Compound  Space group  Theory  Remark  Energy of mixing ΔE_mix (reference states: CaPb4S5 and CaSn4S5, both in space group Immm) [meV atom⁻¹]
calcium tin lead sulfide CaSn2Pb2S5  Imm2  DFT-r2SCAN  doubtful: the cell and its end members may not have kept one structure  1.840